{"formula": "Fr2TaOCl5", "sg": "I4mm", "case": "(100) surface, 14.2 Å film", "xc": "PET-MAD-S 1.6 (machine-learned potential)", "surface energy σ [J m⁻²]": 0.16}
{"formula": "LaIrAl6", "sg": "P4/mmm", "xc": "vdW-DF-cx", "density of states N(E) averaged over approximately E_F ± 0.4 eV [states/eV per atom]": 0.328}
{"formula": "Ag3Hg", "sg": "Pm-3m", "case": "point defect Ga_Hg, 1 in 8", "xc": "r²SCAN", "unit-cell parameter a [Å]": 4.174, "average distance from the dopant site to its 12 nearest neighbors [Å]": 2.902, "lattice volume change on a per-atom basis [%]": -0.767}
{"formula": "BiSBr", "sg": "P21/m", "case": "point defect V_Bi^{0}, 24-atom cell", "xc": "r2SCAN+D3(BJ)", "net spin magnetization integrated over the cell [μ_B]": 1, "highest spin magnetic moment among all atomic sites [μ_B]": 0.292}
{"formula": "Ca2NH", "sg": "R-3m", "case": "(11-20) surface, 3.5 Å film", "xc": "GGA-PBEsol", "surface energy σ [J m⁻²]": 0.99}
{"formula": "CdSb2", "sg": "P-3m1", "case": "Pb substituting for Sb, 1 in 18", "xc": "r2SCAN+rVV10", "remark": "doubtful: it includes the strain energy of another functional's geometry", "ΔE_sub [eV]": -0.07}
{"formula": "Zr4GaSnC2", "sg": "P-6m2", "case": "point defect Sn_Ga^{0}, 32-atom cell", "xc": "r²SCAN", "density of states N(E) averaged over approximately E_F ± 0.4 eV [states/eV per atom]": 0.309}
{"formula": "CsHO", "sg": "Pnma", "xc": "HSE", "calculated width of the largest electronic gap close to E_F [eV]": 5.251, "calculated highest occupied to lowest unoccupied eigenvalue gap [eV]": 5.251}
{"formula": "V(111) slab", "sg": "Im-3m", "case": "7.7 Å film", "xc": "HSE", "calculated VBM–CBM gap [eV]": 0.00, "experiment": "bulk V (Im-3m): band gap 0 eV (a metal, no gap)"}
{"formula": "Mo6Ag", "sg": "Fmmm", "case": "(010) surface, 11.0 Å film", "xc": "GGA-PBEsol", "surface energy σ [J m⁻²]": 2.70}
{"formula": "ThCu2P2(11-20) slab", "sg": "P-3m1", "case": "7.9 Å film", "xc": "HSE", "calculated VBM–CBM gap [eV]": 0.85}
{"formula": "Ti2TaNbC3", "sg": "R3m", "xc": "HSE", "calculated VBM–CBM gap [eV]": 0.00}